Computed values

crystal & case & theory & remark & result \\
\hline
a-InGaZnO (In:Ga:Zn = 4:1:1) & hydroxyl's O at an O vacancy holding two H (charge +2) & LAK ΔSCF on r2SCAN geometries & a learned potential made the glass; some sites aren't minima in HSE06; some sites include a lasting rearrangement of the glass & 1σ of the O 1s CLS (N = 7 sites) 0.34 eV \\
a-InGaZnO (In:Ga:Zn = 1:3:6) & hydroxyl's O at interstitial H (charge -1; with two electrons trapped on metals) & LAK ΔSCF on r2SCAN geometries & a learned potential made the glass; some sites may ionize in a larger cell; some sites include a lasting rearrangement of the glass; most sites are probably less stable than at charge +1 & 1σ of the O 1s CLS (N = 32 sites) 0.58 eV \\
a-InGaZnO (In:Ga:Zn = 10:1:1) & O atom (of those within 4 Å) whose 1s level changes most at an O vacancy (charge +2) & HSE06 ΔSCF on r2SCAN geometries & not checked against measurements; a learned potential made the glass; some sites aren't minima in HSE06; some sites include a lasting rearrangement of the glass & 1σ of the O 1s CLS (N = 33 sites) 0.44 eV \\
amorphous indium gallium oxide with an atomic In:Ga ratio of 1:1 & hydroxyl's O at an O vacancy holding two H (charge +2) & LAK ΔSCF on r2SCAN geometries & a learned potential made the glass; some sites aren't minima in HSE06 & 1σ of the O 1s CLS (N = 8 sites) 0.20 eV \\
amorphous indium gallium oxide with an atomic In:Ga ratio of 3:1 & hydroxyl's O at an O vacancy holding two H (charge +2) & r2SCAN ΔSCF & a learned potential made the glass; some sites include a lasting rearrangement of the glass & 1σ of the O 1s CLS (N = 8 sites) 0.45 eV \\
a-InGaZnO (In:Ga:Zn = 2:1:1) & O atom (of those within 4 Å) whose 1s level changes most at an O vacancy (charge +2) & HSE06 ΔSCF on r2SCAN geometries & not checked against measurements; a learned potential made the glass; some sites aren't minima in HSE06; some sites include a lasting rearrangement of the glass & 1σ of the O 1s CLS (N = 34 sites) 0.41 eV \\
amorphous gallium zinc oxide with an atomic Ga:Zn ratio of 1:5 & hydroxyl's O at interstitial H (charge +1) & HSE06 ΔSCF on r2SCAN geometries & a learned potential made the glass; some sites include a lasting rearrangement of the glass & 1σ of the O 1s CLS (N = 28 sites) 0.44 eV \\
a-InGaZnO (In:Ga:Zn = 3:2:1) & hydroxyl's O at interstitial H (charge -1; with two electrons trapped on metals) & LAK ΔSCF on r2SCAN geometries & a learned potential made the glass; most sites may ionize in a larger cell; some sites aren't minima in HSE06; some sites include a lasting rearrangement of the glass; most sites are probably less stable than at charge +1 & 1σ of the O 1s CLS (N = 32 sites) 0.51 eV \\
amorphous indium zinc oxide with an atomic In:Zn ratio of 5:1 & O atom (of those within 4 Å) whose 1s level changes most at interstitial H (charge -1) & r2SCAN ΔSCF & not checked against measurements; a learned potential made the glass; some sites aren't minima in HSE06; some sites include a lasting rearrangement of the glass; most sites probably have a lower form & 1σ of the O 1s CLS (N = 30 sites) 0.31 eV \\
amorphous indium zinc oxide with an atomic In:Zn ratio of 2:1 & hydroxyl's O at interstitial H (charge -1; with two electrons trapped on metals) & HSE06 ΔSCF on r2SCAN geometries & a learned potential made the glass; most sites may ionize in a larger cell; some sites aren't minima in HSE06; most sites include a lasting rearrangement of the glass; most sites are probably less stable than at charge +1 & 1σ of the O 1s CLS (N = 33 sites) 0.37 eV \\
Ga$_2$O$_3$ (amorphous) & hydroxyl's O at an O vacancy holding two H (charge +2) & LAK ΔSCF on r2SCAN geometries & a learned potential made the glass & 1σ of the O 1s CLS (N = 8 sites) 0.44 eV \\